Task: estimate the DFT-r2SCAN result for RaSr3Sn2 (Pmc21).
Answer: average net Bader charge per Ra atom 1.13 e, average net Bader charge per Sr atom 1.28 e and average net Bader charge per Sn atom -2.49 e

Q: What does r2SCAN+rVV10 give for As1 Se3 Te4 Y8 (R-3m)?
A: The calculated energy gap is 0.00 eV.

Task: estimate the r2SCAN+rVV10 result for FrK2Sb (Fm-3m).
Answer: ΔHf -0.56 eV atom⁻¹

Q: What does DFT-r2SCAN give for CaPd8 (I4/mmm)?
A: The spectral reflectance R(λ) at 450 nm is 55 %, the spectral reflectance R(λ) at 550 nm is 63 %, the spectral reflectance R(λ) at 633 nm is 64 % and the spectral reflectance R(λ) at 650 nm is 65 %.